Calculated properties

Formula	Symmetry	Theory	Lowest q = 0 optical phonon frequency ν_opt (minus sign if imaginary) [cm^-1]
In4As2PSb	I-4, No. 82	hybrid DFT (HSE06)	54.47